Ba3Fe2O6 [I4/mmm]
functional: HSE06
HSE06-calculated position of the strongest infrared absorption line: 233 cm^-1
IR intensity of the strongest mode (HSE06): 5781 km/mol per formula unit
ΣI_IR/V (all modes, HSE06): 53.14 km/mol per Å³
strongest IR line intensity normalized to the sum of all IR intensities, calculated with HSE06: 64 %
ω_max(Γ) in HSE06 without LO-TO splitting: 619 cm^-1